Computed values

According to hybrid DFT (HSE06), Rb5AgC2O6F2 in Pm has a cell volume per atom of 19.2 A^3/atom.
According to DFT (r2SCAN), tetragonal GaHf2 in I4/mcm has a density of electronic states g(E) within roughly 0.2 eV on either side of the Fermi level of 0.861 states/eV per atom, a Drude ħω_p (rms average over x, y and z) of 4.185 eV, an unscreened plasma energy in the basal plane of 3.432 eV, a Drude plasma energy ħω_p along the c axis of 5.384 eV, a directionally averaged resistivity–mean free path product of 11.87 10⁻¹⁶ Ω m² and a ρ_0λ within the basal plane of 15.25 10⁻¹⁶ Ω m².
According to MS0, trigonal Au2Ga2Zn in P-3m1 (in the unit cell of Pt2ZnGa2) has a density of electronic states g(E) within roughly 0.2 eV on either side of the Fermi level of 0.231 states/eV per atom.
At the PET-MAD-S 1.6+D3(BJ) (machine-learned potential) level, CdZnSi2P4 in I-4 shows a cell volume per atom of 19.8 A^3/atom.